DFT results

With HISS, we obtain for the Ba₅Bi₂O₂(010) surface in C2/m (8.3 Å thick layer) a conduction band minimum below the vacuum level of 2.2 eV.

Calculations on the perovskite strontium hafnium sulfide(100) surface (7.0 Å thick layer) with vdW-DF3-opt1 yield a conduction band minimum below the vacuum level of 4.1 eV.

Calculations on the CsMgTlTe₂(010) surface in C2/m (9.4 Å thick layer) with hybrid DFT (HSE06) yield a conduction band minimum below the vacuum level of 2.1 eV.

Calculations on the MgCd₂S₃(010) surface in Immm (10.7 Å thick layer) with DFT-PBEsol yield a conduction band minimum below the vacuum level of 4.4 eV.

With LAK, we obtain for the (010) surface of AgInSeTe in Cc (13.3 Å film) a conduction band minimum below the vacuum level of 4.2 eV.

Calculations on the Mg₂Cd₃Te₅(100) surface in Imm2 (4.6 Å thick layer) with DFT-PBEsol yield a conduction band minimum below the vacuum level of 3.3 eV.

Calculations on the (010) surface of FrLi2As in Pmmn (14.1 Å film) with TM yield a conduction band minimum below the vacuum level of 2.1 eV.

With hybrid DFT (HSE06), we obtain for the ZnSnPSb(010) surface in Cc (8.4 Å thick layer) a conduction band minimum below the vacuum level of 4.2 eV.

With DFT (LDA), we obtain for the Mg₂HgZn₂Te₅(100) surface in Imm2 (8.9 Å thick layer) a conduction band minimum below the vacuum level of 4.0 eV.

Calculations on the MgZn₃Te₄(112̄0) surface in P3m1 (10.8 Å thick layer) with DFT-PBEsol yield a conduction band minimum below the vacuum level of 3.4 eV.

With DFT (LDA), we obtain for a sheet of WMoSSe3 in Pmc21 (2 layers) (remark: doubtful) a conduction band minimum below the vacuum level of 4.5 eV.

With DFT (r2SCAN), we obtain for a freestanding sheet of Pb₃CdSSe₃ (remark: doubtful) a conduction band minimum below the vacuum level of 3.3 eV.

With r2SCAN+D3(BJ)-ATM, we obtain for the (001) surface of KInGe2O6 in C2/c (10.9 Å film) a conduction band minimum below the vacuum level of 4.2 eV.

Calculations on the (001) surface of NbO2 in P21/c (5.1 Å film) with DFT (r2SCAN) yield a conduction band minimum below the vacuum level of 4.2 eV.

With DFT (r2SCAN), we obtain for the AgInTiS₃(010) surface in Cmcm (22.7 Å thick layer) a conduction band minimum below the vacuum level of 4.4 eV.

With optB88-vdW, we obtain for a (111)-oriented surface of Li₂PtH₆ (lithium hexahydridoplatinate(IV)) in Fm3̄m (11.4 Å thick layer) a conduction band minimum below the vacuum level of 3.1 eV.

Calculations on a neutral vacancy on the Pt sublattice in a sheet of SnPt₂O₆ (simulation box of 27 atoms) with revTPSS (remark: doubtful) yield a conduction band minimum below the vacuum level of 7.4 eV.

Calculations on the (11-20) surface of KClF2 in R-3m (8.6 Å film) with SCAN+rVV10 yield a conduction band minimum below the vacuum level of 2.9 eV.

Calculations on a (010) film of Pb3Sn2Se5 (about 9 Å thick ({100} on the underlying cubic axes), with Mg for the outermost Sn) with DFT-PBEsol yield a conduction band minimum below the vacuum level of 4.0 eV.

With DFT (r2SCAN), we obtain for the Al₃B₂As₅(100) surface in I4̄m2 (7.4 Å thick layer) a conduction band minimum below the vacuum level of 4.5 eV.

With r2SCAN+D3(BJ)-ATM, we obtain for the In₄AlPAs₄(100) surface in I4̄m2 (8.4 Å thick layer) a conduction band minimum below the vacuum level of 3.8 eV.

With DFT-PBEsol, we obtain for the Li₂CeN₂(101̄1) surface in P3̄m1 (10.7 Å thick layer) a conduction band minimum below the vacuum level of 2.0 eV.

Calculations on a freestanding sheet of Nb₂Sn₃S₇Se₃ in Cm (2-layer) with r2SCAN+D3(BJ) yield a conduction band minimum below the vacuum level of 5.6 eV.

With DFT (r2SCAN), we obtain for a freestanding sheet of MgPSe₃ a conduction band minimum below the vacuum level of 3.8 eV.